Compound  System  Method  Remark  Result
LiNbO3 glass  -  r2SCAN+rVV10  a learned potential made the glass  minimum thermal conductivity κ_min at 300 K from the Cahill model 0.93 W/(m·K); high-temperature amorphous limit of thermal conductivity (Cahill–Pohl) 1.0 W/(m·K); longitudinal sound velocity 4.79 km s⁻¹; transverse speed of sound 2.66 km s⁻¹
Hf-La-O glass (cation ratio Hf:La = 54:46)  -  r2SCAN+rVV10  a learned potential made the glass  harmonic phonon specific heat at 100 K 0.138 J/g·K; harmonic phonon specific heat at 150 K 0.197 J/g·K; harmonic phonon specific heat at 200 K 0.241 J/g·K; harmonic phonon specific heat at 250 K 0.272 J/g·K; harmonic phonon specific heat at 300 K 0.294 J/g·K; harmonic phonon specific heat at 400 K 0.321 J/g·K
amorphous Ge38Te62  -  a learned potential  -  density (d) 5.394 g cm⁻³; atomic density (N) 30.440 atoms/nm³; ⟨CN⟩ 2.893
SiC1.857 glass (density 2.462 g/cm³)  -  r2SCAN+rVV10  a learned potential made the glass; this method failed its lab check; its conductivities tend to be low  κAF at 300 K 1.04 W/(m·K); thermal diffusivity D at T = 300 K 0.545 mm²/s
germanium-selenium-sulfur glass (23 at.% Ge, 46 at.% Se and 31 at.% S)  -  r2SCAN+rVV10  a learned potential made the glass  harmonic phonon specific heat at 500 K 0.383 J/g·K; harmonic phonon specific heat at 600 K 0.387 J/g·K
(La0.65Al0.35)2O3 glass  -  r2SCAN+rVV10  a learned potential made the glass  minimum thermal conductivity κ_min at 300 K from the Cahill model 0.81 W/(m·K); high-temperature amorphous limit of thermal conductivity (Cahill–Pohl) 0.89 W/(m·K); longitudinal sound velocity 4.90 km s⁻¹; transverse speed of sound 2.47 km s⁻¹
indium-arsenic-tellurium glass (20 at.% In, 9 at.% As and 71 at.% Te)  -  r2SCAN+rVV10  a learned potential made the glass  mass per unit volume 5.683 g cm⁻³; elastic modulus 22.255 GPa; CN_avg 2.920; average bond length 2.835 angstrom; energy of formation ΔEf -0.103 eV atom⁻¹
Bi-Ga-Pb-O glass (cation ratio Bi:Ga:Pb = 68:22:10)  -  r2SCAN+rVV10  a learned potential made the glass  dielectric constant (electronic part) 4.81; relative permittivity εr (static) 23.7
Zr-Nb-Hf-O glass (cation ratio Zr:Nb:Hf = 38:33:29)  -  r2SCAN+rVV10  a learned potential made the glass; this method failed its lab check; its conductivities tend to be low  κAF at 600 K 1.05 W/(m·K)
non-crystalline tungsten-tantalum-boron (55 at.% W, 5 at.% Ta and 40 at.% B)  -  r2SCAN  a learned potential made the glass  harmonic phonon specific heat at 100 K 0.0972 J/g·K; harmonic phonon specific heat at 150 K 0.126 J/g·K; harmonic phonon specific heat at 200 K 0.147 J/g·K; harmonic phonon specific heat at 250 K 0.163 J/g·K; harmonic phonon specific heat at 300 K 0.175 J/g·K; harmonic phonon specific heat at 400 K 0.190 J/g·K
TeO2 glass  hafnium replacing tellurium (Hf_Te), mean over sites, Fermi level at the valence band's top, against hcp Hf and trigonal Te  r2SCAN  the same calculation in HSE06 failed its lab check; a learned potential made the glass  E_form for charge state +1 -7.54 eV; E_form for charge state 0 -7.23 eV; E_form for charge state -1 -5.00 eV
amorphous Ti51Te49 oxide  -  r2SCAN+rVV10  a learned potential made the glass  volumetric mass density 4.78 g cm⁻³
amorphous Si28Sr26Al23Zr23 oxide  -  r2SCAN+rVV10  a learned potential made the glass  minimum thermal conductivity κ_min at 300 K from the Cahill model 0.94 W/(m·K); high-temperature amorphous limit of thermal conductivity (Cahill–Pohl) 1.1 W/(m·K); longitudinal sound velocity 5.32 km s⁻¹; transverse speed of sound 2.88 km s⁻¹
C:H glass (44 at.% H, density 1.779 g/cm³)  -  r2SCAN+rVV10  a learned potential made the glass; this method failed its lab check; its conductivities tend to be low  κAF at 100 K 0.356 W/(m·K); κAF at 150 K 0.538 W/(m·K); κAF at 200 K 0.688 W/(m·K); κAF at 250 K 0.812 W/(m·K); κAF at 400 K 1.07 W/(m·K); κAF at 500 K 1.18 W/(m·K)
IZO glass (Zn:In = 69:31)  -  r2SCAN with HSE06's shift  a learned potential made the glass  refractive index at 633 nm 2.168
amorphous ZrO2  Ge on Zr's site, mean over sites  HSE06  this method missed its lab check; a learned potential made the glass  Et − EV, vertical transition -1 → 0 1.71 eV; vertical CTL (-1 → 0) depth from the CBM 3.49 eV; Et − EV, vertical transition -1 → -2 4.35 eV; vertical CTL (-1 → -2) depth from the CBM 0.86 eV; Et − EV, vertical transition -2 → -1 1.37 eV; vertical CTL (-2 → -1) depth from the CBM 3.83 eV